Calculated properties

We ran r2SCAN+rVV10 on the reaction O(surface) + F2(g) → 2 F(surface) + 1/2 O2(g) on fluorinated α-Al$_{2}$O$_{3}$ (0001) surface, bridging F density 15.3 nm⁻², following replacement of 1.5 O nm⁻² at 2 F per O (periodic surface cell, 1.37 nm² in area) (remark: not checked against measurements; a rebuilt layer, which a real surface needn't reach) and found that its integral reaction energy at this coverage, averaged from zero coverage is -3.31 eV.
When the reaction OH(surface) + 1/2 Br2(g) → Br(surface) + 1/2 O2(g) + 1/2 H2(g) on wurtzite ZnO(0001), hydroxylated at 5.6 bridging OH per nm², with Br substituted for 3.7 OH per nm² (periodic surface cell, 1.08 nm² in area) is calculated with rev-vdW-DF2//r2SCAN+rVV10 (remark: not checked against measurements; the polar slab has an unscreened field), the integral reaction energy at this coverage, averaged from zero coverage is 0.75 eV.
We ran rev-vdW-DF2//r2SCAN+rVV10 on the reaction HCl(g) → Cl(surface) + 1/2 H2(g) on initially bare InP(110), after adsorbing 2.7 Cl per nm² (1.47 nm² cell) (remark: r2SCAN+rVV10 missed its lab check on metals; a rebuilt layer, which a real surface needn't reach) and found that its integral reaction energy at this coverage, averaged from zero coverage is -0.86 eV.
When the reaction O(surface) + F2(g) → 2 F(surface) + 1/2 O2(g) on previously adsorbate-free (110) face of rutile-structure TiO$_{2}$ in which 2 fluorine atoms take the place of each of 1.7 oxygen atoms per nm² (periodic surface cell, 1.15 nm² in area) is calculated with rev-vdW-DF2//r2SCAN+rVV10 (remark: not checked against measurements; a rebuilt layer, which a real surface needn't reach; sensitive to the slab's thickness), the integral reaction energy at this coverage, averaged from zero coverage is -4.74 eV.
We ran RPBE//r2SCAN+rVV10 on the reaction HF(g) → HF(surface, split or whole) on initially bare GaAs(110) surface at HF coverage of 4.4 nm⁻² (periodic surface cell, 1.35 nm² in area) (remark: r2SCAN+rVV10 missed its lab check on metals) and found that its integral reaction energy at this coverage, averaged from zero coverage is -0.61 eV and its coverage-averaged reaction energy, 2.2 nm⁻² → this coverage is -0.65 eV.
When the reaction O(surface) + 1/2 S2(g) → S(surface) + 1/2 O2(g) on rearranged form of bare monoclinic HfO2(001), after replacing 0.9 O per nm² by S (periodic surface cell, 1.05 nm² in area) is calculated with r2SCAN+rVV10 (remark: not checked against measurements), the integral reaction energy at this coverage, averaged from zero coverage is 1.30 eV.
When the reaction 1/2 Br2(g) → Br(surface) on copper (100) surface, bare before adsorption, with 7.9 × 10¹⁴ Br atoms/cm² adsorbed (periodic surface cell, 1.01 nm² in area) is calculated with RPBE//r2SCAN+rVV10 (remark: r2SCAN+rVV10 missed its lab check), the integral reaction energy at this coverage, averaged from zero coverage is -1.27 eV and the coverage-averaged reaction energy, 3.9 nm⁻² → this coverage is -0.98 eV.
When the reaction O(surface) + H2S(g) → S(surface) + H2O(g) on amorphous InGaZnO$_{4}$ with 1.7 S-for-O substitutions per nm² on its originally clean surface (periodic surface cell, 1.16 nm² in area) is calculated with HSE06//r2SCAN+rVV10 (remark: not checked against measurements; one patch of a glass that a learned potential made), the integral reaction energy at this coverage, averaged from zero coverage is -1.43 eV and the coverage-averaged reaction energy, 0.9 nm⁻² → this coverage is -1.38 eV.
When the reaction O(surface) + F2(g) → 2 F(surface) + 1/2 O2(g) on restructured fluorinated ($\bar{1}$11)-oriented monoclinic ZrO$_{2}$ surface with F, after exchanging 4.5 × 10¹⁴ O atoms/cm² for 2 F apiece (periodic surface cell, 1.33 nm² in area) is calculated with rev-vdW-DF2//r2SCAN+rVV10 (remark: not checked against measurements; a rebuilt layer, which a real surface needn't reach), the integral reaction energy at this coverage, averaged from zero coverage is -4.11 eV.
We ran rev-vdW-DF2//r2SCAN+rVV10 on the reaction H2S(g) → S(surface) + H2(g) on molybdenum (100) surface, bare before adsorption, with 15.2 × 10¹⁴ S atoms/cm² adsorbed (periodic surface cell, 0.79 nm² in area) (remark: r2SCAN+rVV10 missed its lab check; a rebuilt layer, which a real surface needn't reach; r2SCAN+rVV10's magnetism here may be an artefact) and found that its integral reaction energy at this coverage, averaged from zero coverage is -2.13 eV.
We ran RPA@PBEsol//r2SCAN+rVV10 on the reaction H(surface) + HF(g) → F(surface) + H2(g) on Si$_{0.5}$Ge$_{0.5}$(100)-(2×1) with one H per dimer atom, after substituting F for 6.5 H per nm² (periodic surface cell, 1.23 nm² in area) (remark: r2SCAN+rVV10 missed its lab check on metals; a rebuilt layer, which a real surface needn't reach; one random arrangement of the alloy) and found that its integral reaction energy at this coverage, averaged from zero coverage is -0.75 eV.
We ran r2SCAN+rVV10 on the reaction H(g) → H(surface) on Ge(100) slab with H surface coverage of 1.6 atoms per square nanometre, built from the bare p(2×2) surface with buckled dimers (periodic surface cell, 1.28 nm² in area) (remark: this method missed its lab check on metals) and found that its integral reaction energy at this coverage, averaged from zero coverage is -2.95 eV.
We ran r2SCAN+rVV10 on the reaction O(surface) + Br2(g) → 2 Br(surface) + 1/2 O2(g) on bromine-modified In$_{2}$O$_{3}$(111) (bixbyite, bare starting surface, 0.6 substitutions/nm², each replacing one O with 2 Br) (periodic surface cell, 1.78 nm² in area) (remark: not checked against measurements) and found that its integral reaction energy at this coverage, averaged from zero coverage is -2.22 eV.
We ran HSE06//r2SCAN+rVV10 on the reaction NH2(surface) + 1/2 Br2(g) → Br(surface) + 1/2 N2(g) + H2(g) on β-phase Si$_{3}$N$_{4}$(0001) with 6.0 nm⁻² NH$_{2}$ and 6.0 nm⁻² NH, with 4.0 nm⁻² NH$_{2}$ exchanged for Br (periodic surface cell, 1.50 nm² in area) (remark: not checked against measurements) and found that its integral reaction energy at this coverage, averaged from zero coverage is 0.25 eV.
We ran rev-vdW-DF2//r2SCAN+rVV10 on the reaction O(g) → O(surface) on initially bare W(110), after adsorbing 14.2 O per nm² (0.85 nm² cell) (remark: r2SCAN+rVV10 missed its lab check) and found that its integral reaction energy at this coverage, averaged from zero coverage is -7.14 eV.
We ran rev-vdW-DF2//r2SCAN+rVV10 on the reaction NH3(g) → N(surface) + 3/2 H2(g) on initially bare NiAl(110), after adsorbing 8.7 N per nm² (0.92 nm² cell) (remark: r2SCAN+rVV10 missed its lab check; a rebuilt layer, which a real surface needn't reach; r2SCAN+rVV10's magnetism here may be an artefact; this coverage is unstable against its neighbours, or a lower structure was missed) and found that its integral reaction energy at this coverage, averaged from zero coverage is 0.47 eV.